Calculated properties

Compound, Symmetry, System, Theory, Remark, Result
Ru, "P63/mmc, #194", "free-standing 2.99 nm thick (0001) film, 14 atomic layers, with 7.9 N atoms/nm² adsorbed in an ordered layer on the top face", r2SCAN, -, N(E_F) per atom of the conductor 0.878 states/(eV atom)
C, "Fd-3m, #227", "interstitial Cu at the coherent twin boundary on (111), charge +1", HSE06 on r2SCAN geometries, not checked against measurements, "E_seg at the most favorable fault site, negative for attraction to the fault -1.259 eV"
a 5-layer stack of WS2 in AbA CaC AbA CaC AbA stacking, -, "sites lettered from the bottom, anions in capitals", rev-vdW-DF2, not checked against measurements, interplanar spacing across the van der Waals gap between layers 1 and 2 from the bottom 3.052 Å; interplanar spacing across the van der Waals gap between layers 2 and 3 from the bottom 3.050 Å; interplanar spacing across the van der Waals gap between layers 3 and 4 from the bottom 3.050 Å; interplanar spacing across the van der Waals gap between layers 4 and 5 from the bottom 3.052 Å
the gas-phase dissociative ionization e⁻ + ZrCl2(NMe2)2 → ZrCl2(NMe2) + NMe2⁺ + 2 e⁻, -, -, PBE0-D3(BJ)//ωB97X-D3(BJ), "not checked against measurements; a ground state's spin is unsure; the ion is taken intact, though it has a lower isomer", thermochemical reaction threshold ΔE(0 K) 12.37 eV
beta-Si3N4, -, "P replacing Si adjacent to interstitial H (P_Si–H_i), net spin 1 μB at charge +1 and 0 μB at charge 0", HISS, it has rearranged away from the named sites; one charge is never the lowest (negative U); such values missed their lab check, "spectral width of the emission at T = 0 K (e⁻ capture, initial q = +1) 0.69 eV"
pair of neutral As and Ta atoms in vacuum, -, "lowest electronic state found, head-on collision, by centre-of-mass energy", scalar-relativistic Hartree-Fock, "not checked against measurements; lacks spin-orbit coupling, which matters here", r_min at 1 eV 1.990 Å; r_min at 3 eV 1.871 Å; r_min at 10 eV 1.673 Å; r_min at 30 eV 1.428 Å; r_min at 100 eV 1.146 Å
the gas-phase dissociative ionization e⁻ + Zn(allyl)Me → ZnMe + allyl⁺ + 2 e⁻, -, -, CCSD(T)//ωB97X-D3(BJ), not checked against measurements, thermochemical reaction threshold ΔE(0 K) 10.70 eV
gas-phase dissociative ionization e⁻ + AlCl(OiPr) → Al(OiPr)⁺ + Cl + 2 e⁻, -, -, ωB97M-V//ωB97X-D3(BJ), not checked against measurements, thermochemical reaction threshold ΔE(0 K) 11.48 eV